[DFT-PBEsol] single tungsten adatom on Al(111) whose surface layer is a quarter Mn (remark: the adatom is metastable, as it's lower once it enters or rearranges the surface; the adatom is partly embedded, or the surface buckles under it; the added element's arrangement is assumed): adatom–surface-atom exchange energy = -0.928 eV